DFT results

## crystalline Mo$_3$W–HfO$_2$ interface, interfacial oxygen 7 nm⁻²
r²SCAN results
remark: a learned potential made the glass; this method failed its lab check
effective work function: 4.348 eV

## Ga$_{0.6}$Zr$_{0.4}$O$_{1.7}$/Si gate stack
r2SCAN with hybrid band edges results
remark: a learned potential made the glass; this method failed its lab check
electron barrier: -0.024 eV
hole barrier: 4.195 eV

## LaN(100)/SnO(001) heterostructure
r2SCAN+rVV10 with HSE06 band edges results
valence offset (film less substrate): 0.00 eV
conduction offset (film less substrate): 0.40 eV

## Sn–ZrO$_2$ interface
r2SCAN with HSE06 band edges results
remark: a learned potential made the glass; doubtful
hole barrier: 3.784 eV

## ZrW$_2$(110)/CoGe$_2$(201)
r2SCAN+rVV10 results
work of separation: 4.39 J/m²
shortest distance across: 2.50 Å
contact potential: -0.73 eV

## VPd3 on O-terminated diamond(001)
r²SCAN results
interface energy: -2.76 J/m²

## RuIn$_3$(101)/SnO$_2$(110)
r2SCAN+rVV10 results
work of separation: 1.51 J/m²
shortest distance across: 2.20 Å
interface dipole: -1.93 eV

## Ba on N-terminated diamond(110)
r²SCAN results
interface energy: 4.10 J/m²

## Mg0.9375Zn0.0625Te/Mg0.6875Zn0.3125Te heterojunction, pseudomorphic on Mg0.6875Zn0.3125Te(001)
HSE06 + spin-orbit coupling results
electron barrier from the first layer into the second: -0.185 eV
hole barrier from the first layer into the second: -0.179 eV
theoretical first layer's gap: 2.909 eV
theoretical second layer's gap: 2.545 eV

## Eu–BP(001) interface
r²SCAN results
interface energy: -1.89 J/m²

## Ir(001) on a Na$_2$O(110) substrate
r2SCAN+rVV10 with HSE06 band edges results
electron barrier: 1.07 eV

## NbSi$_2$(0001)/As$_2$Se$_3$(010)
r2SCAN+rVV10 results
shortest distance across: 2.34 Å
interface dipole: -0.63 eV